Computed values

NaAg2Cl3 [No. 139] / DFT-r2SCAN / ΔHf -1.13 eV atom⁻¹
Sb2OS2 [No. 12] / DFT-PBEsol / ΔHf -0.67 eV atom⁻¹
SbNS [No. 14] / HSE06+D3(BJ) (remark: doubtful: it includes the strain energy of another functional's geometry) / ΔHf -0.08 eV atom⁻¹
Hf2ZrS4Te2 [No. 12], freestanding sheet, 1-layer-thick film / r²SCAN+D3(BJ) / ΔHf -1.50 eV atom⁻¹